Computed values

crystal & space group & theory & result \\
\hline
PbTlLiF$_{6}$ & P312 & r2SCAN shifted to the HSE06 gap & refractive index at long wavelengths 1.66; electronic permittivity 2.75; refractive index at 589 nm 1.69; birefringence at long wavelengths 0.003; birefringence at 589 nm 0.001; Abbe number 28 \\
Bi$_{2}$Pd$_{4}$Hf$_{3}$Sb$_{2}$ & I-42m & r2SCAN shifted to the HSE06 gap & refractive index at long wavelengths 4.24; electronic permittivity 18.0; refractive index at 589 nm 5.18; birefringence at long wavelengths 0.025; birefringence at 589 nm 0.138; onset of direct absorption at 1 per μm 1.27 eV \\
BiNa$_{2}$K$_{4}$Sb & P-6m2 & r2SCAN+rVV10 shifted to the HSE06 gap & refractive index at long wavelengths 2.68; electronic permittivity 7.19; refractive index at 589 nm 3.44; birefringence at long wavelengths 0.113; birefringence at 589 nm 0.263; onset of direct absorption at 1 per μm 0.87 eV \\
NaGeTaO$_{5}$ & C2/c & r2SCAN shifted to the HSE06 gap & refractive index at long wavelengths 1.87; electronic permittivity 3.49; refractive index at 589 nm 1.90; birefringence at long wavelengths 0.092; birefringence at 589 nm 0.103; Abbe number 35 \\
Mg$_{2}$LiCs$_{3}$Cl$_{8}$ & P-3m1 & r2SCAN+rVV10 shifted to the HSE06 gap & refractive index at long wavelengths 1.62; electronic permittivity 2.63; refractive index at 589 nm 1.64; birefringence at long wavelengths 0.015; birefringence at 589 nm 0.016; Abbe number 51 \\
Mn$_{3}$As$_{2}$O$_{8}$ & P2$_{1}$/c & r2SCAN+U shifted to the HSE06 gap & refractive index at long wavelengths 1.79; electronic permittivity 3.22; refractive index at 589 nm 1.82; birefringence at long wavelengths 0.026; birefringence at 589 nm 0.025; Abbe number 37 \\
Tl$_{2}$S & R3 & r2SCAN+rVV10 shifted to the HSE06 gap & refractive index at long wavelengths 3.43; electronic permittivity 11.8; refractive index at 589 nm 4.40; birefringence at long wavelengths 0.102; birefringence at 589 nm 0.347; onset of direct absorption at 1 per μm 1.55 eV \\
Sc$_{2}$DyRb$_{3}$Te$_{6}$ & C2/m & r2SCAN+rVV10 shifted to the HSE06 gap & refractive index at long wavelengths 2.55; electronic permittivity 6.50; refractive index at 589 nm 2.94; birefringence at long wavelengths 0.199; birefringence at 589 nm 0.426; onset of direct absorption at 1 per μm 2.42 eV \\
MoO2Br2 & Cc & r2SCAN+rVV10 shifted to the HSE06 gap & refractive index at long wavelengths 2.49; electronic permittivity 6.22; refractive index at 589 nm 3.05; birefringence at long wavelengths 0.607; birefringence at 589 nm 1.343; onset of direct absorption at 1 per μm 2.30 eV \\
C$_{9}$H$_{9}$BrO & P2$_{1}$/c & r2SCAN+rVV10 shifted to the HSE06 gap & refractive index at long wavelengths 1.76; electronic permittivity 3.11; refractive index at 589 nm 1.80; birefringence at long wavelengths 0.089; birefringence at 589 nm 0.099; Abbe number 29 \\
CrSe$_{2}$ & R3m & r2SCAN+rVV10 shifted to the HSE06 gap & refractive index at long wavelengths 4.72; electronic permittivity 22.3; refractive index at 589 nm 4.02; birefringence at long wavelengths 2.132; birefringence at 589 nm 0.777; onset of direct absorption at 1 per μm 0.71 eV \\
C11H17CoNO7S2 & C2/c & r2SCAN+rVV10 shifted to the HSE06 gap & refractive index at long wavelengths 1.67; electronic permittivity 2.79; refractive index at 589 nm 1.70; birefringence at long wavelengths 0.201; birefringence at 589 nm 0.234; Abbe number 28 \\
Th$_{2}$La$_{2}$S$_{7}$ & Imm2 & r2SCAN shifted to the HSE06 gap & refractive index at long wavelengths 2.72; electronic permittivity 7.40; refractive index at 589 nm 2.95; birefringence at long wavelengths 0.029; birefringence at 589 nm 0.035; onset of direct absorption at 1 per μm 2.56 eV \\
SnAuBiTe$_{3}$ & P2$_{1}$/m & r2SCAN shifted to the HSE06 gap+SOC & refractive index at long wavelengths 5.27; electronic permittivity 27.8; refractive index at 589 nm 4.47; birefringence at long wavelengths 1.320; birefringence at 589 nm 1.248; onset of direct absorption at 1 per μm 0.87 eV \\
VLiP$_{2}$O$_{7}$ & P2$_{1}$ & r2SCAN+U shifted to the HSE06 gap & refractive index at long wavelengths 1.66; electronic permittivity 2.75; refractive index at 589 nm 1.68; birefringence at long wavelengths 0.040; birefringence at 589 nm 0.047; Abbe number 38 \\
ZnMgCuF$_{6}$ & P4$_{2}$nm & r2SCAN shifted to the HSE06 gap & refractive index at long wavelengths 1.46; electronic permittivity 2.13; refractive index at 589 nm 1.47; birefringence at long wavelengths 0.003; birefringence at 589 nm 0.002; Abbe number 84 \\
GaVO3 & P63/mmc & r2SCAN+U shifted to the HSE06 gap & refractive index at long wavelengths 2.01; electronic permittivity 4.03; refractive index at 589 nm 2.05; birefringence at long wavelengths 0.083; birefringence at 589 nm 0.087; Abbe number 29 \\
Ba$_{5}$P$_{4}$ & Cmce & r2SCAN+rVV10 shifted to the HSE06 gap & refractive index at long wavelengths 2.85; electronic permittivity 8.12; refractive index at 589 nm 3.77; birefringence at long wavelengths 0.031; birefringence at 589 nm 0.257; onset of direct absorption at 1 per μm 1.79 eV \\
Cs2PbMnCl6 & Fm-3m & r2SCAN+U+rVV10 shifted to the HSE06 gap & refractive index at long wavelengths 1.85; electronic permittivity 3.42; refractive index at 589 nm 1.90; Abbe number 24; onset of direct absorption at 1 per μm 4.30 eV; calculated onset above band gap 0.26 eV \\
TaCrGaO$_{6}$ & P4$_{2}$nm & r2SCAN+U shifted to the HSE06 gap & refractive index at long wavelengths 2.42; electronic permittivity 5.84; refractive index at 589 nm 2.74; birefringence at long wavelengths 0.029; birefringence at 589 nm 0.059; onset of direct absorption at 1 per μm 1.82 eV \\
Cd$_{2}$SbBr & I-42d & r2SCAN+rVV10 shifted to the HSE06 gap & refractive index at long wavelengths 2.68; electronic permittivity 7.19; refractive index at 589 nm 3.04; birefringence at long wavelengths 0.212; birefringence at 589 nm 0.362; onset of direct absorption at 1 per μm 1.35 eV \\
V$_{4}$Ca$_{3}$SrO$_{12}$ & Pm & r2SCAN+U shifted to the HSE06 gap & refractive index at long wavelengths 2.51; electronic permittivity 6.30; refractive index at 589 nm 2.86; birefringence at long wavelengths 0.269; birefringence at 589 nm 0.609; onset of direct absorption at 1 per μm 1.90 eV \\
URb$_{2}$O$_{2}$Se$_{2}$ & C2/m & r2SCAN shifted to the HSE06 gap+SOC & refractive index at long wavelengths 2.14; electronic permittivity 4.59; refractive index at 589 nm 2.54; birefringence at long wavelengths 0.436; birefringence at 589 nm 1.036; onset of direct absorption at 1 per μm 2.09 eV \\
Ti2Pt2SnGe & Pm & r2SCAN shifted to the HSE06 gap & refractive index at long wavelengths 4.06; electronic permittivity 16.5; refractive index at 589 nm 5.72; birefringence at long wavelengths 0.006; birefringence at 589 nm 0.089; onset of direct absorption at 1 per μm 1.92 eV \\